Computed values

Within HSE06 hybrid DFT, Fe on La's site in hexagonal La2O3 in P-3m1 (charge +2, spin 7/2, about Cs symmetry, nucleus: La with 7 O at 2.33 to 2.71 Å, 5.87 Å from the atom with the most spin, mean of 2 alike) (remark: hardly checked against measurements for such a metal; the isotropic part lacks core polarization) is found to have a smallest-magnitude principal value of the ¹³⁹La hyperfine tensor of -2.28 MHz, a lanthanum-139 principal hyperfine constant A2 (second largest in magnitude) of -2.30 MHz and a principal ¹³⁹La hyperfine coupling of largest magnitude of 8.72 MHz. F on O's site next to La on Hf's site in HfZrO4 in Pc (polar orthorhombic phase, Hf and Zr in alternate (001) planes, charge +1, spin 1/2, on the O site with 1 Hf and 2 Zr at a mean 2.11 Å, about C1 symmetry, nucleus: La with 7 O at 2.29 to 2.98 Å and 1 F at 2.45 Å, part of the defect, 2.32 Å from the atom with the most spin) was studied in HSE06 hybrid DFT (remark: a lower, rearranged state exists; the isotropic part lacks core polarization), where its smallest-magnitude principal value of the ¹³⁹La hyperfine tensor equals 63.1 MHz, its lanthanum-139 principal hyperfine constant A2 (second largest in magnitude) equals 63.9 MHz and its principal ¹³⁹La hyperfine coupling of largest magnitude equals 207 MHz. Within HSE06 hybrid DFT, a nearest-neighbor La_{Zr}–F_{O} pair in zircon (ZrSiO4) (charge -1, spin 1/2, about Cs symmetry, nucleus: La with 7 O at 2.31 to 2.48 Å and 1 F at 2.54 Å, part of the defect, 3.78 Å from the atom with the most spin) (remark: hardly checked against measurements for such a metal; this charge is never the stable one; the isotropic part lacks core polarization) is found to have a smallest-magnitude principal value of the ¹³⁹La hyperfine tensor of 0.17 MHz, a lanthanum-139 principal hyperfine constant A2 (second largest in magnitude) of -0.52 MHz and a principal ¹³⁹La hyperfine coupling of largest magnitude of -0.65 MHz. A nearest-neighbor Li_{i}–La_{Hf} pair in m-hafnium oxide (charge +2, spin 1, about C1 symmetry, nucleus: La with 7 O at 2.29 to 2.44 Å, part of the defect, 2.38 Å from the atom with the most spin) was studied in HSE06 hybrid DFT (remark: the isotropic part lacks core polarization), where its smallest-magnitude principal value of the ¹³⁹La hyperfine tensor equals 56.3 MHz, its lanthanum-139 principal hyperfine constant A2 (second largest in magnitude) equals 94.7 MHz and its principal ¹³⁹La hyperfine coupling of largest magnitude equals 117 MHz.